## ZrHf3MgNa in #164
r2SCAN meta-GGA results
net magnetization: 0.0 μB per atom

## Al6Na8H2Si6O27 in #1
r2SCAN meta-GGA results
net magnetization: 0.0 μB per atom

## Al2ZnNi4Ge in #139
r2SCAN meta-GGA results
net magnetization: 0.0 μB per atom

## lead(II) metavanadate in #60
r2SCAN meta-GGA results
net magnetization: 0.0 μB per atom